We ran N12 on the point defect V_Sc[0] (site 2 of 3) in orthorhombic Sc5AsSe4 (space group Immm) (vs. pure elements, 30 atoms/cell) (remark: doubtful: it includes the strain energy of another functional's geometry) and found that its formation energy E_f is 0.61 eV.
We ran DFT-HSE06 on a (100)-oriented tetragonal Ti2CuH2 surface (space group I4/mmm) (film thickness 9.3 Å) (remark: doubtful: it includes the strain energy of another functional's geometry) and found that its γ_surf is 1.84 J/m2.
We ran DFT-r2SCAN on a (010)-oriented orthorhombic Ti2Cu3Al surface (space group Cmmm) (film thickness 19.0 Å) and found that its average DOS within approximately ±0.2 eV of the Fermi level is 0.595 states/eV per atom, its spin polarization ratio near the Fermi energy is 17.38 % and its largest atomic spin magnetic moment is 0.685 μB.
When Co2Pd3Ni2 (space group R3m) is calculated with SevenNet-l3i5 (machine-learned potential) (remark: without LO-TO splitting), the highest Γ-point phonon frequency is 338 1/cm.
We ran DFT-HSE06 on the (11-20) surface of BaLa2Pt (space group R-3m) (4.2 Å film) and found that its average DOS within approximately ±0.2 eV of the Fermi level is 1.196 states/eV per atom.
When a (001)-oriented cubic Ti3Zn2N surface (space group P4_132) (film thickness 8.4 Å) is calculated with DFT-r2SCAN, the E_vac − EF is 3.75 eV.
We ran DFT-r2SCAN on a (100)-oriented tetragonal ZrTiSi surface (space group P4/nmm) (film thickness 5.6 Å) and found that its average DOS within approximately ±0.2 eV of the Fermi level is 1.279 states/eV per atom.
When a (001)-oriented monoclinic K2NbCl2Br4 surface (space group C2/m) (film thickness 5.9 Å) is calculated with DFT-PBEsol, the E_vac − EF is 4.20 eV.
When a (110)-oriented tetragonal Ca3Y surface (space group P4/nmm) (film thickness 8.0 Å) is calculated with r2SCAN+SOC, the average DOS within approximately ±0.2 eV of the Fermi level is 1.226 states/eV per atom.
We ran BEEF-vdW on a (100)-oriented orthorhombic ordered Cd0.5Hg0.5S0.5Se0.5 surface (space group Pmn2_1) (film thickness 4.2 Å) and found that its VBM depth below vacuum is 6.02 eV.
We ran DFT (LDA) on monoclinic BaSrPt2Al3 (space group Cm) (remark: doubtful: it includes the strain energy of another functional's geometry) and found that its enthalpy of mixing ΔH_mix from the C2/m end members Sr2Pt2Al3 and Ba2Pt2Al3 is 12.67 meV/atom.
We ran mBEEF on a sheet of CdI2 (space group P-3m1) (1 layer) and found that its VBM depth below vacuum is 6.92 eV.
We ran PET-MAD-S 1.6 (machine-learned potential) on a neutral Ta-on-V antisite in TaVW4 (space group P4/mmm) (24-atom cell, from the pure elements) and found that its formation energy E_f is 0.25 eV.
We ran DFT-HSE06 on a (110)-oriented orthorhombic CaBiO2I surface (space group Cmcm) (film thickness 20.9 Å) and found that its VBM depth below vacuum is 6.03 eV.
When the point defect V_Cd[0] (site 1 of 3) in tetragonal ordered CdSe0.6Te0.4 (space group I-4m2) (vs. pure elements, 30 atoms/cell) is calculated with DFT-HSE06 (remark: doubtful: it includes the strain energy of another functional's geometry), the formation energy E_f is 2.72 eV.
When a (001)-oriented film of Y2Pt6Al (thickness ≈ 12 Å, indices referred to the ordered cell, Au substituted for the outermost Pt) is calculated with AM05, the E_vac − EF is 4.23 eV.
We ran HSE03 on a (0001)-oriented film of MnIr2Al4 (thickness ≈ 13 Å, indices referred to the ordered cell, In substituted for the outermost Al) (remark: doubtful) and found that its E_vac − EF is 3.85 eV.
We ran DFT-PBEsol on monoclinic Zr2TiRuN4 (space group P2_1/m) and found that its average volume per atom is 10.5 Å³/atom.
When a (001)-oriented orthorhombic ScPtGe surface (space group Pnma) (film thickness 7.4 Å) is calculated with DFT-r2SCAN, the γ_surf is 1.73 J/m2.
We ran evGW@r2SCAN on monoclinic ordered LiSrAs0.25P0.75 (space group Pm) and found that its calculated energy gap is 2.24 eV.
We ran MACE-MPA-0 (machine-learned potential) on the point defect Mn_In in TlSe-type In0.5Ga0.5Te (space group I4/mcm) (on 1 of 8 sublattice sites) (remark: doubtful: the cell's symmetry or starting geometry may have kept it from a lower structure) and found that its energy of substitution is 1.50 eV.
We ran optB86b-vdW on the point defect Br_Cl[0] (site 4 of 6) in triclinic FrBrCl3 (space group P1) (vs. pure elements, 30 atoms/cell) (remark: doubtful: it includes the strain energy of another functional's geometry) and found that its formation energy E_f is -0.15 eV.
When the (100) surface of Ti3Ag (space group P4/nmm) (5.7 Å film) is calculated with DFT-r2SCAN (remark: doubtful: the cells may differ in a second way, such as a distortion that only some of them made, so their differences needn't come from the stated change), the γ_surf is 1.82 J/m2.
We ran TASK on a (101)-oriented film of CaCoSb2 (ca. 8 Å thick, in the ordered crystal's own setting) and found that its magnetization M is 0.33 μB/atom.
We ran DFT-HSE06 on the (100) surface of TiIn2 (space group Cmmm) (6.3 Å film) (remark: doubtful: it includes the strain energy of another functional's geometry) and found that its γ_surf is 1.07 J/m2.
When a (110)-oriented film of ScNi (around 9 angstroms thick, outermost nickel swapped out for platinum) is calculated with DFT-PBEsol, the average DOS within approximately ±0.2 eV of the Fermi level is 0.656 states/eV per atom.
When the point defect O_i[0] in orthorhombic ordered Sn0.1Ge0.3Si0.6 (space group Imm2) (30-atom simulation cell) is calculated with vdW-DF2, the calculated widest DOS gap near the Fermi level EF is 0.406 eV and the calculated E_gap (HOMO-LUMO) is 0.406 eV.
When the (001) surface of YP5 (space group P21/m) (5.2 Å film) is calculated with DFT (LDA), the E_vac − EF is 4.84 eV.
We ran DFT-r2SCAN on a (110)-oriented cubic NiAlGe surface (space group F-43m) (film thickness 3.9 Å) and found that its nearest-neighbor distance averaged over all atoms is 2.371 Å, its film thickness (nucleus to nucleus) is 2.003 Å and its separation of the closest pair of atoms is 2.359 Å.
We ran optB88-vdW on a (10-11)-oriented rhombohedral Y4Rh2Au surface (space group R-3m) (film thickness 4.1 Å) and found that its E_vac − EF is 1.69 eV.
When orthorhombic Rb2PdSSe (space group Imm2) is calculated with DFT-PBEsol (remark: without LO-TO splitting), the highest Γ-point phonon frequency is 311 1/cm.
When monoclinic La4Ni3PdZn2 (space group Cm) is calculated with MACE-MPA-0 (machine-learned potential), the bulk modulus B is 63 GPa.